atomic O adsorbed on α-quartz SiO2(10-10) with 7.6 vicinal silanols per nm², coverage 0.76 per nm², reacted: O2H (with OH from the surface, on Si)
functional: rev-vdW-DF2//r2SCAN+rVV10
remark: the same calculation in r2SCAN+rVV10 missed its lab check; other products may be lower
E_ads for reactive adsorption from the gas phase (negative if exothermic): -1.93 eV

reaction Pb(OH)3(g) → Pb(OH)2(g) + OH(g)
functional: CCSD(T)//ωB97X-D3(BJ)
remark: not checked against measurements
D_0: 0.84 eV

reaction Al(CH3CH(CH2)CH3)(acac)* → Al(CH3CH(CH2)CH3)* + acac* on Al-terminated θ-CuAl2(001), acac: acetylacetonate
functional: harmonic transition-state theory on RPBE//rev-vdW-DF2
remark: DFT didn't follow the whole path
log10 of the forward rate constant in s⁻¹ at 200 °C: 2.3
log10 of the forward rate constant in s⁻¹ at 300 °C: 4.2
log10 of the forward rate constant in s⁻¹ at 400 °C: 5.5

gas-phase reaction Sn(NMe2)4 → Sn(NMe2)3 + NMe2
functional: CCSD(T)//PBE0-D3(BJ)
remark: not checked against measurements
DH_298 (bond dissociation enthalpy): 243.3 kJ/mol

B1 N1 (space group F-43m, No. 216), (111) coherent twin boundary, rotation twin
functional: r2SCAN
normal displacement across the fault (positive for expansion): 0.019 Å
electron potential energy discontinuity at the fault, positive if higher on the cation-face side: 0.040 eV

amorphous In-Zn oxide (In:Zn = 1:1), O atom (bonded to 3 In and 1 Zn; 2.82 Å from the defect) at an O vacancy (charge +2; the missing O was bonded to 2 In and 2 Zn; nearest metals Zn at 2.1 Å, In at 2.3 Å, In at 2.5 Å, Zn at 3.0 Å and Zn at 3.1 Å)
functional: HSE06 on r2SCAN geometries
remark: such values missed their lab check; a learned potential made the glass
¹⁷O quadrupolar coupling constant C_Q: 2.58 MHz

a-InGaZnO4 (low density, 5.24 g/cc), In atom (neighbours O at 2.05, 2.07 and 2.14 Å; nearest metal Zn at 3.25 Å; 3.18 Å from the defect) with the most spin in its sphere at an O vacancy holding one H (charge 0; as H on metal; the missing O was bonded to 2 Ga and 2 Zn; nearest metals Ga at 1.7 Å, Zn at 2.5 Å, Ga at 2.9 Å, In at 3.3 Å and Zn at 3.5 Å)
functional: LAK on r2SCAN geometries
remark: a learned potential made the glass; this form is never the stable one in HSE06
s-projected atomic spin population (PAW sphere): 0.188 electrons
p-electron spin moment of the atom within its PAW sphere: 0.107 electrons
d component of the site-projected spin magnetisation (PAW sphere): -0.007 electrons

zinc-blende BP (space group F-43m), Sn on B's site, charge +1, no free-carrier scattering, 1e20 defects/cm³, 300 K, relaxation-time approximation
functional: r2SCAN + T-matrix and Boltzmann transport
remark: this method missed its lab check on dopants that give free carriers
upper cutoff frequency for 50% of the cumulative phonon thermal conductivity: 6.1 THz
phonon MFP at 50% thermal conductivity accumulation: 87 nm

NO/γ-TiAl(110) (Al-terminated), 1.37 nm² of surface per periodic cell
functional: RPBE//rev-vdW-DF2
remark: not checked against measurements; at best metastable in rev-vdW-DF2; a structure isn't fully relaxed
E_ads per adsorbate at 11.0 nm⁻² (average, negative = bound): -1.89 eV

hydroxylated rutile SnO2(110) (4.7 terminal OH nm⁻², 4.7 bridging OH nm⁻²), reaction O-H* + SnCl4 → O-SnCl3* + HCl (first ligand exchange), cell cross-section 1.29 nm² parallel to the surface
functional: r2SCAN+rVV10
remark: not checked against measurements; sensitive to the slab's thickness
adsorption energy before reaction (negative if bound): -1.06 eV
energy of the separated products relative to the separated reactants: 0.15 eV
best-site reaction energy including product desorption, from separated reactants to separated products (best of the sites found): -0.06 eV
energy of the adsorbed products relative to the separated reactants, before desorption: -0.34 eV
desorption energy of the volatile product: 0.49 eV

Hacac adsorbed on Si-terminated IrSi(011) (axes b < a < c), Hacac: acetylacetone (enol)
functional: optB88-vdW//rev-vdW-DF2
remark: the same calculation in rev-vdW-DF2 missed its lab check
binding energy to the surface (negative if bound): -1.70 eV
formation energy referenced to gas-phase CH4, H2O and H2: 3.52 eV

oxygen-deficient Gd-doped rutile TiO2 (2 Ti-site Gd and 1 O vacancy in 16 f.u.), lowest in energy of the configurations sampled, zero-stress P1 structure, undistorted rutile axes a ≤ b, monodomain at 0 K with strain held fixed
functional: LDA
remark: the same calculation in r2SCAN+rVV10 missed its lab check; the rutile cell is partly reconstructed; the rutile cell can't hold a distortion that may lower it; the cell is polar, so this may be a frozen ferroelectric's response; undoped rutile TiO2 comes out much too soft
lowest eigenvalue of ε(0): 35.4
intermediate principal component of the diagonalized static dielectric tensor: 65.5
largest principal component of the total (electronic + ionic) static dielectric tensor: 162

uncovered (111) face of aluminum, C atom (in CH3; bonded to 3 H, and to Al of the surface) of reacted InMe3 (split into C2H6In (on Al) and CH3 (on Al)), areal coverage of 0.91 per square nanometer
functional: r2SCAN on r2SCAN+rVV10 geometries
remark: other products may be lower
ground-state q_Bader(C): -0.66 e
Bader charge on C in the core-hole state, including the charge of the hole: -1.37 e
Bader electron gain ΔN of the adsorbate in response to core ionization (overestimates the transferred charge): 0.50

gas-phase dissociative ionization e⁻ + tmeda → (CH3)2NCH2CH2⁺ (rearranged) + NMe2 + 2 e⁻, parent molecule: tetramethylethylenediamine
functional: ωB97M-V//ωB97X-D3(BJ)
0 K thermochemical threshold energy: 7.93 eV

interstitial Ti in amorphous W4N, inserted into the largest voids, then relaxed, average over sites
functional: r2SCAN
remark: this method missed its lab check; a learned potential made the glass; other atoms move most in some hops; some hops don't start from their lowest state; some hops end in hardly any well; the glass settled further at some sites; single hops understate the barrier to diffusion
migration barrier of the lowest-energy single hop, relative to its starting site: 1.87 eV
formation energy of the saddle-point configuration of the lowest-barrier hop, with μ_Ti = E(bulk Ti): 1.59 eV

SnF4(001), reaction Sn* + 4 F* + Si(CH3)3(OCH3)(g) → Sn vacancy + SnF3(OCH3)(g) + SiF(CH3)3(g) at a top Sn atom (originally bonded to 6 F), 1.65 nm² cell
functional: RPBE//r2SCAN+rVV10
remark: r2SCAN+rVV10 missed its lab check on which materials etch
overall reaction energy, normalized per atom removed: 1.11 eV

sapphire (Al2O3), interstitial hydrogen atom neighboring substitutional nitrogen on the oxygen site, charge +1, spin 1/2, about C1 symmetry, nucleus: Al with 5 O at 1.83 to 1.94 Å, 1 N at 1.93 Å and 1 H at 2.06 Å, 1.93 Å from the atom with the most spin
functional: PBEsol on HSE06 geometries
remark: the isotropic part lacks core polarization
isotropic component of the aluminum-27 hyperfine interaction: -15.6 MHz
axial part b of the aluminum-27 hyperfine interaction (A∥ = A_iso + 2b): 1.32 MHz

gas-phase dissociative ionization e⁻ + Sb(vinyl)3 → Sb(vinyl)2⁺ + C2H3 + 2 e⁻
functional: r2SCAN-D4//ωB97X-D3(BJ)
remark: not checked against measurements
0 K thermochemical threshold energy: 9.67 eV

non-polar orthorhombic (Pbcn) HfO2 with Sc on 6.25% of the cation sites and Ta on 6.25% of the cation sites, stress-free, one quasi-random Hf28Sc2Ta2O64 cell
functional: r2SCAN+rVV10
average Bader charge of Sc: 2.15 e
average Bader charge of Hf: 2.74 e
average Bader charge of Ta: 3.05 e
average Bader charge of O: -1.36 e

Hf0.5Zr0.5O2:Ti (6.25 cat%) in the monoclinic P21/c phase, ε_xx = ε_yy = +1% referred to the polar phase's (111) plane, this phase's own lowest-energy orientation, one SQS realization, Hf15Zr15Ti2O64
functional: r2SCAN+rVV10
Z*(Ti), mean: 5.16 e
Z*(Hf), mean: 5.24 e
Z*(Zr), mean: 5.30 e
Z*(O), mean: -2.63 e

gas-phase dissociation PO(OMe)⁻ → P(OMe)⁻ + O
functional: ωB97M-V//ωB97X-D3(BJ)
remark: not checked against measurements
dissociation energy D_0: 6.74 eV

Al3 Nb1 (space group I4/mmm, No. 139), substitutional nickel on the aluminum site, Al site, Wyckoff position 4d, Al3Ti-type (D0_22)
functional: PBEsol + defect scattering theory
remark: not checked against measurements; only the initial slope, as a whole at.% may add far less
direction-averaged residual resistivity per atomic percent in the dilute limit: 116 μΩ cm per at.%

the gas-phase dissociation Ge(NHMe)(NEtMe) → Ge(NHMe) + NEtMe
functional: ωB97M-V//ωB97X-D3(BJ)
remark: not checked against measurements
D_0: 3.00 eV

interstitial proton attached to O at the 180° domain wall lying in the (010) plane of the polar o-phase (Pca2₁) of ZrO2, tetragonal motif maintained across the boundary, polar layers not offset, defect with charge +1 at (0.25, 0.25, 0.25) in the paraelectric parent cell, O site in 4-fold coordination, 54 Å² of boundary per defect, boundary motion via O ions shifting inside their own cation tetrahedra
functional: HSE06 on r2SCAN+rVV10 geometries
remark: not checked against measurements; the proton changes its anion as the wall passes; a lower form on the path isn't counted; a well on the path isn't counted; uncorrected for its images' field, which can attract the wall; the defect changes its form as the wall passes
barrier to the wall stepping through the defect in the more favorable direction: 0.686 eV
activation energy for the domain wall to step through the defect (harder direction): 0.687 eV

Si3N4 (amorphous, with F and NH, rearranged), one impact of a neutral 25 eV Ar atom, incident along the normal, aimed at a point 0.1 Å from the highest Si atom, on a line that passes 0.69 Å from F 0.6 Å above the top and 0.10 Å from Si 0.8 Å below the top, slab at 0 K, depths below the host's highest atom, negative above it
functional: r2SCAN molecular dynamics
remark: one trajectory, not a mean; a learned potential made the glass
ΔPE at 64.7 fs: 16.36 eV
ΔPE at 102.2 fs: 15.99 eV
ΔPE at 118.7 fs: 14.05 eV
ΔPE at 135.2 fs: 13.64 eV
ΔPE at 167.8 fs: 13.00 eV
ΔPE at 209.2 fs: 11.37 eV

pristine (010) facet of Pnma NiSi (smallest lattice constant b), surface Si atom (bonded to 3 Ni, and to 2 O of the adsorbate; 0.3 Å above the adsorbate-free surface's top heavy atom) beside reacted O3 (split into O (on Si) and 2 × O (on Ni and Si)), areal coverage of 0.89 per square nanometer
functional: PBEsol ΔSCF on r2SCAN+rVV10 geometries
remark: its lab check passed, but had no case like this; the thin slab distorts; the surface is metastable, as it has a lower form; other products may be lower
Si 2p3/2 XPS peak position on a Fermi-referenced binding-energy scale calibrated with one measured line: 100.83 eV
Si 2p3/2 CLS relative to the substrate component: 1.07 eV

surface reaction Ta(CO)4* → Ta(CO)3* + CO* on the N termination of ε-phase TaN(10-11)
functional: harmonic transition-state theory on RPBE//rev-vdW-DF2
log10 of the forward rate constant in s⁻¹ at 200 °C: 7.4
log10 of the forward rate constant in s⁻¹ at 300 °C: 8.2
log10 of the forward rate constant in s⁻¹ at 400 °C: 8.8
log10(k_rev/s⁻¹) at 300 °C, per site at unit coverages: 8.1

a 6-atom W cluster on a free monolayer of MoS2, with one top S in 16 missing, lowest form found, unreacted with the surface
functional: PBEsol
remark: the same calculation in r2SCAN+rVV10 missed its lab check; each separated part has a vacancy of its own
binding energy per atom relative to isolated adatoms (positive = bound): 1.00 eV

gas-phase reaction ZnMe(SiCl3) → ZnMe + SiCl3
functional: r2SCAN-D4//PBE0-D3(BJ)
DH_298 (bond dissociation enthalpy): 277.8 kJ/mol

non-crystalline In-Zn oxide of metal composition In:Zn = 1:3, Zn atom (neighbours O at 1.97, 2.02 and 2.07 Å; H at 1.66 Å; nearest metal Zn at 2.60 Å; 1.66 Å from the defect) at interstitial H (charge -1; as H on metal; nearest metals Zn at 1.7 Å, Zn at 1.7 Å, Zn at 2.9 Å, In at 2.9 Å and Zn at 3.1 Å)
functional: LAK ΔSCF on r2SCAN geometries
remark: not checked against measurements; a learned potential made the glass; usually not the lowest form at this charge; without the cell's charged background, about 0.2 eV higher per unit of positive charge
zinc 2p core-level binding energy minus its mean value in the film without defects: 0.27 eV

CH2CCHCCH2 adsorbed on the (010) surface of ScSi with mixed Sc/Si termination (lattice parameters c < a < b)
functional: RPBE//rev-vdW-DF2
remark: the same calculation in rev-vdW-DF2 missed its lab check
formation energy (reference species: CH4(g), H2(g)): 7.02 eV

Au2 Ba1 (space group P6/mmm, No. 191), cell and coordinates from the r²SCAN meta-GGA
functional: LAK + Boltzmann transport with a constant relaxation time
remark: the same calculation in r2SCAN missed its lab check on Hall coefficients for a constant mean free path
weak-field ordinary Hall coefficient at 295 K with the magnetic field along the a axis: -5.30 ×10⁻¹⁰ m³/C
ordinary Hall resistivity per unit field ρ_H/B at 295 K for weak B along c (negative for electron-like conduction): -0.835 ×10⁻¹⁰ m³/C
directionally averaged low-field Hall coefficient R_0 at T = 295 K: -3.81 ×10⁻¹⁰ m³/C